{"formula": "the reaction RhH(CO)4* → Rh(CO)4* + H* on Rh(111) precovered with 6.0 CO per nm²", "case": "1.01 nm² cell", "xc": "harmonic transition-state theory on r2SCAN+rVV10//rev-vdW-DF2", "remark": "the same calculation in rev-vdW-DF2 missed its lab check on clean surfaces' barriers; the layer rearranges into a higher form than its reference, and a lower one may exist; any barrier to entering the layer is left out; the slab's lower magnetic state isn't used", "log10 of the unblocked reaction probability per gas-surface encounter at 300 °C (no blocking by the layer)": 0.0}
{"formula": "Al(CH3)2Cl* → Al(CH3)2* + Cl* step on Al-terminated RuAl(100) at an acetylacetonate (acac) precoverage of 2.5 nm⁻²", "case": "1.61 nm² cell, acac: acetylacetonate", "xc": "harmonic transition-state theory on r2SCAN+rVV10//rev-vdW-DF2", "remark": "the same calculation in rev-vdW-DF2 missed its lab check on clean surfaces' barriers; the saddle has no imaginary mode on a rigid slab; any barrier to entering the layer is left out; may be too fast, as any rise to the separated fragments isn't counted", "log10 of the unblocked reaction probability per gas-surface encounter at 300 °C (no blocking by the layer)": 0.0}
{"formula": "reaction CH3OH* → CH2OH* + H* on Ru(0001) precovered with 1.3 DMPD per nm²", "case": "1.59 nm² cell, dmpd: 2,4-dimethylpentadienyl", "xc": "harmonic transition-state theory on RPBE//rev-vdW-DF2", "remark": "any barrier to entering the layer is left out", "log10 of the unblocked reaction probability per gas-surface encounter at 300 °C (no blocking by the layer)": -11.3}
{"formula": "reaction Co(iPr-dad)2* → Co(iPr-dad)* + iPr-dad* on Co/Si-terminated CoSi(100) precovered with 3.8 I per nm²", "case": "1.56 nm² cell, iPr-dad: 1,4-diisopropyl-1,4-diazabutadiene", "xc": "harmonic transition-state theory on optB88-vdW//rev-vdW-DF2", "remark": "the same calculation in rev-vdW-DF2 missed its lab check on clean surfaces' barriers; the barrier may be too high, as the path starts above the reactants' lowest state; the search may have missed a lower arrangement of the layer; a lower path may have been missed; any barrier to entering the layer is left out; DFT didn't follow the whole path; may be too fast, as any rise to the separated fragments isn't counted", "log10 of the unblocked reaction probability per gas-surface encounter at 300 °C (no blocking by the layer)": -0.3}
{"formula": "the reaction MoO2Br2* → MoO2Br* + Br* on Mo(321) precovered with 7.2 CO per nm²", "case": "1.11 nm² cell", "xc": "harmonic transition-state theory on rev-vdW-DF2", "remark": "this method missed its lab check on clean surfaces' barriers; the saddle has no imaginary mode on a rigid slab; the layer rearranges into a higher form than its reference, and a lower one may exist; may be too fast, as any rise to the separated fragments isn't counted", "log10 of the unblocked reaction probability per gas-surface encounter at 300 °C (no blocking by the layer)": 0.0}
{"formula": "the reaction HCHO* → CH2* + O* on Ir(111) precovered with 1.9 hfac per nm²", "case": "1.61 nm² cell, hfac: hexafluoroacetylacetonate", "xc": "harmonic transition-state theory on rev-vdW-DF2", "remark": "this method missed its lab check on clean surfaces' barriers; any barrier to entering the layer is left out", "log10 of the unblocked reaction probability per gas-surface encounter at 300 °C (no blocking by the layer)": -5.8}
{"formula": "reaction SiH3CH3* → CH3* + SiH3* on Si-terminated tetragonal MoSi2(112) precovered with 6.5 CH3 per nm²", "case": "surface cell area 1.24 nm²", "xc": "harmonic transition-state theory on rev-vdW-DF2", "remark": "this method missed its lab check on clean surfaces' barriers; the layer has a lower arrangement that the search missed; the barrier may be far too high, as the path may not begin at the reactant's lowest pose; the surface itself rearranges; counts from the reactant's rearranged layer; the top may be too high, as its layer is in a higher form than the reactant's; may include a further rebuilding of the surface", "log10 of the unblocked reaction probability per gas-surface encounter at 300 °C (no blocking by the layer)": -27.5}
{"formula": "the reaction TiCpCl3* → TiCpCl2* + Cl* on Al-terminated γ-TiAl(110) precovered with 6.6 H per nm²", "case": "1.37 nm² cell", "xc": "harmonic transition-state theory on RPBE//rev-vdW-DF2", "remark": "counts from the reactant's rearranged layer; the top may be too high, as its layer is in a higher form than the reactant's; may be too fast, as any rise to the separated fragments isn't counted", "log10 of the unblocked reaction probability per gas-surface encounter at 300 °C (no blocking by the layer)": -1.2}